First-principles data

LaRhGa3 (#107) by r2SCAN => 11 component of the elastic stiffness tensor in Voigt notation 134 GPa, 12 component of the elastic stiffness tensor in Voigt notation 52.4 GPa, 13 component of the elastic stiffness tensor in Voigt notation 79.6 GPa, 33 component of the elastic stiffness tensor in Voigt notation 144 GPa, 44 component of the elastic stiffness tensor in Voigt notation 35.5 GPa, 66 component of the elastic stiffness tensor in Voigt notation 28.8 GPa